DFT (r2SCAN) gives C on O's site next to interstitial H in α-quartz SiO2 (P3221) (charge -1, C1 symmetry) a C–H bond length at the defect of 1.085 Å and a total magnetic moment (spin contribution) of 0 μB.

r²SCAN+rVV10 predicts that a C atom (bonded to H, O and 2 C; C-O 1.43 Å, C-C 1.52 Å; one of 3 alike) of intact adsorbed Ti(OiPr)4 on α-Al₂O₃ (0001) (hydroxylated, bridging OH: 15.3 nm⁻²) (coverage 0.73 per nm²) has a r(C-H) of 1.10 Å and a z coordinate relative to the highest non-hydrogen atom of the slab without adsorbate of 2.9 Å.

r²SCAN+rVV10 predicts that a C atom (in C5H7O2; bonded to H and 2 C) of reacted acetylacetone (enol) (split into C5H7O2 (on Hf) and H (on O)) on hydroxyl-covered monoclinic HfO₂(001) with a bridging OH density of 7.6 × 10¹⁴ cm⁻² (coverage 0.95 per nm²) (remark: other products may be lower) has a r(C-H) of 1.08 Å, a shortest C–C bond length of 1.39 Å, a longest C–C bond of 1.41 Å and a z coordinate relative to the highest non-hydrogen atom of the slab without adsorbate of 3.2 Å.

r²SCAN+rVV10 gives a C atom (in C5H9O2; bonded to 3 H and C; one of 2 alike) of reacted acetylacetone (enol) (turned into C5H9O2 (with H from the slab, on Si)) on Si(100)-(2×1), with one H on each dimer atom (coverage 0.85 per nm²) (remark: other products may be lower) a r(C-H) of 1.09 Å, a r(C-C) of 1.52 Å and a z coordinate relative to the highest non-hydrogen atom of the slab without adsorbate of 2.8 Å.